Compound & Case & Method & Remark & log10(net TOF / s⁻¹) at 150 °C, without competing reactions & log10(net TOF / s⁻¹) at 250 °C, without competing reactions & log10(net TOF / s⁻¹) at 350 °C, without competing reactions & log10(net TOF / s⁻¹) at 450 °C, without competing reactions \\
\hline
dried amorphous SiO2 with 1.4 × 10¹⁴ free OH/cm² and strained, exposed surface Si & reaction BuSH → SBu* + H* (by S-H scission, opening one of the surface's Si-O bonds; BuSH = butanethiol), 1.45 nm² slab cell, gas phase at 10 Pa & transition-state theory on r2SCAN+rVV10 & this method missed its lab check on sticking probabilities; one patch of a glass that a learned potential made; the product can fall back, so it assumes a further step that takes 1 s; the slab has a lower form & 4.4 & 3.8 & 1.0 & -1.0 \\